DFT results

## single Mn atom on freestanding graphene containing a C monovacancy at 4% biaxial tension
RPBE on r²SCAN+rVV10 geometries results
remark: not checked against measurements; leaving the opening costs more
permeation barrier across the sheet, referenced to the landing site: 1.50 eV

## single Na atom on unsupported 1H-phase MoSe2 monolayer with one substitutional O at an upper-face Se site
RPBE on r²SCAN+rVV10 geometries results
remark: not checked against measurements
through-sheet diffusion barrier from above, starting at the landing site: 5.35 eV
activation energy for passing through the sheet from below, starting from the landing site: 4.92 eV

## single Au atom on free-standing ML h-BN with an N-rich 5-7 tilt grain boundary (N-N bonds, misorientation 21.8°)
r²SCAN+rVV10 results
remark: not checked against measurements
through-sheet diffusion barrier from above, starting at the landing site: 3.72 eV
activation energy for passing through the sheet from below, starting from the landing site: 3.77 eV

## single Li atom on free-standing ML h-BN with an N-rich 5-7 tilt grain boundary (N-N bonds, misorientation 21.8°)
rev-vdW-DF2 on r²SCAN+rVV10 geometries results
remark: not checked against measurements; from below, a trap on the path costs more to leave
through-sheet diffusion barrier from above, starting at the landing site: 1.49 eV
activation energy for passing through the sheet from below, starting from the landing site: 1.55 eV

## isolated Co atom on substrate-free 1H-WS2 single layer with a through-thickness S divacancy, one S atom missing from each face at the same lateral site
RPBE on r²SCAN+rVV10 geometries results
remark: not checked against measurements
permeation barrier across the sheet, referenced to the landing site: 2.80 eV

## lone cobalt adatom on suspended monolayer graphene with a single C vacancy whose 3 bordering atoms are all nitrogen substitutionals
rev-vdW-DF2 on r²SCAN+rVV10 geometries results
remark: not checked against measurements; leaving the opening costs more
permeation barrier across the sheet, referenced to the landing site: 1.54 eV

## one Cs atom on free-standing graphene with a divacancy
rev-vdW-DF2 on r²SCAN+rVV10 geometries results
remark: not checked against measurements
permeation barrier across the sheet, referenced to the landing site: 7.94 eV

## single Sb atom on unsupported 1H-phase WSe2 monolayer with one substitutional O at an upper-face Se site
RPBE on r²SCAN+rVV10 geometries results
remark: not checked against measurements; assumes that the spin changes freely
through-sheet diffusion barrier from above, starting at the landing site: 5.49 eV
activation energy for passing through the sheet from below, starting from the landing site: 5.54 eV

## one Ca atom on free-standing monolayer 1H-MoSe2 with one Se vacancy in the upper face
RPBE on r²SCAN+rVV10 geometries results
remark: not checked against measurements; assumes that the spin changes freely
through-sheet diffusion barrier from above, starting at the landing site: 5.58 eV
activation energy for passing through the sheet from below, starting from the landing site: 4.00 eV

## one Rh atom on free-standing nanoporous graphene with a H-terminated one-ring pore (6 C atoms removed, 6 rim atoms each bonded to one H)
r²SCAN+rVV10 results
remark: not checked against measurements
permeation barrier across the sheet, referenced to the landing site: 0.82 eV

## single calcium adatom on an unsupported perfect monolayer of h-BN
HSE06+rVV10 on r²SCAN+rVV10 geometries results
remark: not checked against measurements
permeation barrier across the sheet, referenced to the landing site: 8.33 eV

## single Bi adatom on suspended monolayer 1H (trigonal prismatic) MoS2 with one Mo site occupied by Re
rev-vdW-DF2 on r²SCAN+rVV10 geometries results
remark: not checked against measurements; assumes that the spin changes freely
permeation barrier across the sheet, referenced to the landing site: 6.21 eV

## single iridium adatom on suspended monolayer NbS2 (1H polytype) without defects
rev-vdW-DF2 results
remark: not checked against measurements; a trap on the path costs more to leave
permeation barrier across the sheet, referenced to the landing site: 1.97 eV

## one Mo atom on suspended single-layer 1T-HfSe2 with a closest-spaced pair of V_Se, one per face
HSE06+rVV10 on r²SCAN+rVV10 geometries results
remark: not checked against measurements; may not be converged; the empty opening is metastable
permeation barrier across the sheet, referenced to the landing site: 1.05 eV

## one Sc atom on free-standing pristine monolayer 1H-MoTe2
rev-vdW-DF2 on r²SCAN+rVV10 geometries results
remark: not checked against measurements; a trap on the path costs more to leave; assumes that the spin changes freely
permeation barrier across the sheet, referenced to the landing site: 0.68 eV

## one Pd atom on free-standing pristine monolayer h-BN, at 4% biaxial tension
rev-vdW-DF2 on r²SCAN+rVV10 geometries results
remark: not checked against measurements
permeation barrier across the sheet, referenced to the landing site: 6.01 eV